Computed values

[r²SCAN] (105) tetragonal Tc2V2Si surface (I4/mmm): surface energy = 2.78 J/m2
[HSE] triclinic InCs3O3 (P-1): net moment = 0.00 μB/atom
[the study of adsorption in HSE06+D4 (starting from r²SCAN+rVV10's structures)] (100) orthorhombic RhLu3S6 surface (Fdd2), slab: large: adsorption energy of H by HSE06+D4 = -0.11 eV
[r²SCAN] cubic CaN8 (Im-3m): energy of formation = -0.19 eV/atom
[r²SCAN] V5S8 (C2/m): volume = 17.4 Å³/atom
[r²SCAN+rVV10] monoclinic Sc3KS5 (C2/m): calculated band gap = 1.83 eV
[r²SCAN+rVV10] monoclinic HfGaScSe4 (P2_1/m): volume = 24.4 Å³/atom
[r²SCAN+rVV10, without spin-orbit coupling, over all directions] monoclinic gallium(III) sulfide (P2_1): mean electron mass = 0.39 m_e
[HSE] Sr3La(CN2)2F5 (Cm): calculated band gap = 5.42 eV
[r²SCAN, against HSE06's band edges] monoclinic ZnCuAgSiTe4 (Pc), H(i) defect: defect's donor level, below the conduction-band bottom = 1.20 eV, defect's deepest level, from the nearer band edge = 0.47 eV, defect's acceptor level, above the valence-band top = 0.47 eV, formation energy of interstitial H⁺ at the valence-band top = 1.29 eV
[GGA-PBEsol] orthorhombic Sn2AlPt2NiHf3Li (Imm2): bulk modulus = 144 GPa
[r²SCAN] (313) orthorhombic Re6C2N surface (Cmcm): work function = 4.89 eV